Calculated properties

| Crystal | Space group | System | Method | Result |
|---|---|---|---|---|
| Sn(110)/monoclinic HfO₂(111) interface | - | - | r2SCAN+rVV10 | shortest interatomic distance across the interface 2.16 angstrom; dipole-induced potential shift at the interface 0.290 eV |
| V₃B₂(100)/ZnO(101̄0) interface | - | - | r2SCAN+rVV10 | shortest interatomic distance across the interface 1.87 angstrom; dipole-induced potential shift at the interface -0.200 eV |
| SrS(100)/BaZrO₃(100) interface, coincidence cell 2 | - | - | r2SCAN+rVV10 | W_sep 0.656 J m-2; shortest interatomic distance across the interface 2.66 angstrom; dipole-induced potential shift at the interface -0.0716 eV |
| TaW₄ | #12 | (001) facet | r²SCAN | surface energy per unit area 3.63 J m-2 |